Formula & Space group & System & Method & Result \\
\hline
magnesium acetylide (MgC2) & #136 & - & GW (G0W0@r2SCAN) & theoretical min. direct gap 4.935 eV \\
GeSi5 & #12 & at the lattice parameters of SnSi5 & revTPSS & theoretical min. direct gap 0.716 eV \\
RaMgPH & #156 & +1% biaxial strain parallel to (0001) & HSEsol & theoretical min. direct gap 2.919 eV; E_strain 1.502 meV per atom; ⟨σ_∥⟩ (tension positive) 1.145 GPa \\
antifluorite potassium sulfide & - & +3% uniaxial strain parallel to [111] & HSE06@PBE & theoretical min. direct gap 3.492 eV \\